First-principles data

With harmonic transition-state theory on r2SCAN+rVV10//rev-vdW-DF2, we obtain for the elementary step Ru(C6H6)(chd)(ads) → Ru(cyclo[CCHCHCHCHCH])(chd)(ads) + H(ads) on NH-precovered Ru(10-15) (5.9 NH per nm²) (1.69 nm² cell, chd: 1,3-cyclohexadiene) (remark: the same calculation in rev-vdW-DF2 missed its lab check on clean surfaces' barriers; the layer rearranges into a higher form than its reference, and a lower one may exist; the search may have missed a lower arrangement of the layer; may be too fast, as any rise to the separated fragments isn't counted) a log10 of the forward rate constant in s⁻¹ (200 °C) of 7.5, a log10 of the forward rate constant in s⁻¹ (300 °C) of 8.4, a log10 of the forward rate constant in s⁻¹ (400 °C) of 9.1 and a log10 of the reaction probability per collision from the gas (300 °C, if the layer doesn't block it) of 0.0. With harmonic transition-state theory on RPBE//rev-vdW-DF2, we obtain for the reaction IrCp(CO)2* + O* → Ir(CO)2* + cyclo[CH(O)CHCHCHCH]* on Ir(111) precovered with 5.0 O per nm² (slab area 1.61 × 10⁻¹⁴ cm² per cell) (remark: an adsorbate's ring lies on the surface, and has nearly left its metal; the barrier may be too low, as DFT didn't follow the whole path; DFT didn't follow the whole path; may be too fast, as any rise to the separated fragments isn't counted) a log10 of the forward rate constant in s⁻¹ (200 °C, per site at unit coverages) of 1.9, a log10 of the forward rate constant in s⁻¹ (300 °C, per site at unit coverages) of 4.0 and a log10 of the forward rate constant in s⁻¹ (400 °C, per site at unit coverages) of 5.4.